With RPBE-D3//r²SCAN+rVV10, we obtain for AlCl3 on amorphous SiO2 with fluorine at 4.1 per nm² (coverage 0.69 per nm², intact) (remark: not checked against measurements; one small patch, and a learned potential made the glass; counts from the monomer, though the vapour can be largely dimers; the surface is metastable, as it has a lower form) an electronic adsorption energy ΔE_ads, exothermic negative of -0.64 eV. With RPBE//rev-vdW-DF2, we obtain for Sc(MeCp)3 adsorbed on Al/Sc-terminated Al3Sc(111) (remark: the same calculation in rev-vdW-DF2 missed its lab check) an adsorbate binding energy (negative = attractive) of -0.14 eV and a formation energy referenced to solid Sc and gas-phase CH4 and H2 of 19.09 eV. With rev-vdW-DF2, we obtain for HN(CH3)2* on Si-terminated tetragonal MoSi2(112) precovered with 14.5 Si*/nm² (1.24 nm² cell) (remark: this method missed its lab check on clean surfaces; the surface itself rearranges; the layer rearranges into a higher form than its reference, and a lower one may exist; the layer is metastable) an adsorbate binding energy (negative = attractive) of -1.39 eV and a change in adsorption energy relative to the clean surface (positive = weaker binding) of 0.02 eV. Calculations on Si(100)-(2×1) with one OH and one H on each dimer (OH all on the same side of the row) and adsorbed NbCl5 (coverage 0.85 per nm², intact) with RPBE-D3//r²SCAN+rVV10 (remark: not checked against measurements) yield an electronic adsorption energy ΔE_ads, exothermic negative of -1.09 eV. With rev-vdW-DF2, we obtain for SiBr4 adsorbed on the Si-terminated Mo3Si(110) surface (remark: this method missed its lab check) an adsorbate binding energy (negative = attractive) of -0.65 eV and an E_f [HBr(g)/SiH4(g)/H2(g) reference] of -3.65 eV. With rev-vdW-DF2, we obtain for Ru(EtCp)2 adsorbed on TiN(111), with a full layer of O in the places of the next N, and H on one O in three (coverage 0.62 per nm², intact) (remark: not checked against measurements; an idealized termination) an electronic adsorption energy ΔE_ads, exothermic negative of -1.02 eV. With rev-vdW-DF2, we obtain for EtSH adsorbed on Ru(0001), with a quarter layer of O in hcp hollows (2×2) (coverage 0.99 per nm², intact) (remark: not checked against measurements) an electronic adsorption energy ΔE_ads, exothermic negative of -1.54 eV. With optB88-vdW//rev-vdW-DF2, we obtain for AlH2(EtCp) adsorbed on Al-terminated RuAl(100) (remark: the same calculation in rev-vdW-DF2 missed its lab check) an adsorbate binding energy (negative = attractive) of -2.67 eV and a formation energy referenced to solid Al and gas-phase CH4 and H2 of 4.87 eV. With rev-vdW-DF2//r²SCAN+rVV10, we obtain for ZrCl4 adsorbed on 4H-SiC(0001), with one H on each top Si atom (coverage 1.02 per nm², intact) (remark: not checked against measurements) an electronic adsorption energy ΔE_ads, exothermic negative of -0.31 eV. Calculations on Hf(NMe2)4 adsorbed on β-Si3N4(0001) with 6.0 NH2 and 6.0 NH per nm² (coverage 0.67 per nm², intact) with ωB97M-V//r²SCAN+rVV10 (remark: not checked against measurements) yield an electronic adsorption energy ΔE_ads, exothermic negative of -0.96 eV. With optB88-vdW//rev-vdW-DF2, we obtain for atomic Br adsorbate/Mo(111) system (remark: the same calculation in rev-vdW-DF2 missed its lab check) an adsorbate binding energy (negative = attractive) of -4.06 eV and a reaction energy of formation from gaseous HBr and gaseous H2 of -2.44 eV. Calculations on CH3I on Co/Si-terminated CoSi(100) with RPBE//rev-vdW-DF2 (remark: the same calculation in rev-vdW-DF2 missed its lab check) yield an adsorbate binding energy (negative = attractive) of -0.37 eV and an E_f [CH4(g)/HI(g)/H2(g) reference] of 0.37 eV. Calculations on AlH2(iPr-amd) adsorbed on Al-terminated θ-CuAl2(001) (iPr-amd: N,N'-diisopropylacetamidinate) with r²SCAN+rVV10//rev-vdW-DF2 (remark: the same calculation in rev-vdW-DF2 missed its lab check) yield an adsorbate binding energy (negative = attractive) of -2.21 eV and a reaction energy to form it from solid aluminum and gaseous CH4, NH3 and H2 of 4.96 eV. With RPBE-D3//r²SCAN+rVV10, we obtain for CO2 adsorbed on clean Ge(100)-(2×2), primitive cell, buckled dimers (coverage 0.78 per nm², intact) (remark: the same calculation in r2SCAN+rVV10 missed its lab check) an electronic adsorption energy ΔE_ads, exothermic negative of -0.23 eV. With RPBE-D3//r²SCAN+rVV10, we obtain for AlMe2Cl adsorbed on hydroxylated monoclinic HfO2(001), with 7.6 bridging OH per nm² (coverage 0.95 per nm², intact) (remark: not checked against measurements; counts from the monomer, though the vapour can be largely dimers) an electronic adsorption energy ΔE_ads, exothermic negative of -1.75 eV. With rev-vdW-DF2, we obtain for CH3CH2CH3 on Al/Ni-terminated NiAl(110) (remark: this method missed its lab check) an adsorbate binding energy (negative = attractive) of -0.28 eV and a reaction energy of formation from gaseous CH4 and gaseous H2 of 1.05 eV.